Calculated properties

When the interface between a-Ti0.9Hf0.1O2 and ML molybdenum disulfide is calculated with r2SCAN with hybrid band edges (remark: a learned potential made the glass; this method failed its lab check), the electron tunneling barrier is 0.544 eV and the hole tunneling barrier is 2.038 eV.
When PdCoO2(01-12)/tetragonal barium titanate (110) is calculated with r2SCAN+rVV10 (remark: this method failed a lab check: work of separation), the work per unit area to separate the interface into two free surfaces is 0.92 J m⁻².
We ran r2SCAN+rVV10 on lithium oxide (111)/disilicon dinitride oxide (100) and found that its closest atomic contact across the interface is 1.99 Å.
When molybdenum disilicide/silicon(100), with Ti segregation is calculated with r2SCAN, the interfacial energy is 1.42 J m⁻².
We ran r2SCAN+rVV10 with HSE06 band edges on bismuth metasilicate (100)/K2HgO2(001) and found that its VBO (Bi2SiO5 relative to K2HgO2) is -2.81 eV.
When the interface between a-Ge0.9La0.1O1.42N0.35 and gallium nitride is calculated with r2SCAN with hybrid band edges (remark: a learned potential made the glass), the hole tunneling barrier is 1.014 eV.
When Fm-3m Rb2O(111) on P-3m1 Ge2Sb2Te5(0001) is calculated with r2SCAN+rVV10, the work per unit area to separate the interface into two free surfaces is 0.33 J m⁻², the closest atomic contact across the interface is 3.52 Å and the interface dipole barrier is -2.43 eV.
When tantalum phosphide (001) deposited on InGaP2(100) [zincblende (110)] is calculated with r2SCAN+rVV10 with HSE06 band edges (remark: this method failed a lab check: a barrier's change between two metals on one substrate), the n-SBH is 1.07 eV and the p-SBH is 0.71 eV.
When ML tin diselenide in contact with antimony(01-12) is calculated with r2SCAN+rVV10 with HSE06 band edges (remark: this method failed a lab check: a barrier's change between two contacts, against spectra), the n-SBH is 0.139 eV and the p-SBH is 1.296 eV.
We ran r2SCAN+rVV10 on cadmium(0001) in contact with rhombohedral perovskite-structured lanthanum aluminate (10−10) and found that its separation between the metal and substrate slabs is 2.32 Å.
We ran r2SCAN+rVV10 with HSE06 band edges on dicalcium germanide (011)/tantalum(V) nitride (001) and found that its VBO (Ca2Ge relative to Ta3N5) is 2.35 eV and its CBO (Ca2Ge relative to Ta3N5) is 0.81 eV.
When the K0.5Na0.5NbO3/La0.5Bi0.5ScO3 heterojunction, pseudomorphic on K0.5Na0.5NbO3(001) is calculated with a dielectric-dependent hybrid with spin–orbit coupling (remark: this method failed a lab check: barrier for electrons), the CBO (La0.5Bi0.5ScO3 relative to K0.5Na0.5NbO3) is 1.613 eV.